First-principles data

When Lu2Co3NiSi4 in I212121 is calculated with r2SCAN+rVV10 (remark: doubtful: it includes the strain energy of another functional's geometry), the total-energy difference E − E(ordered C222) is 2.308 meV per atom. We ran LDA on Ta2Ni3PdAu2 in Ibam (ordered Ibam structure with 25% unlike-atom pairs) (remark: doubtful: it includes the strain energy of another functional's geometry) and found that its total-energy difference E − E(ordered C222) is -36.84 meV per atom. We ran PBEsol on In2Ga3AlAs6 in P1 and found that its total-energy difference E − E(ordered C222) is -1.303 meV per atom. When Mn2Al3Ga3 in P2/m is calculated with HISS (remark: doubtful: it includes the strain energy of another functional's geometry), the total-energy difference E − E(ordered C222) is 5.966 meV per atom.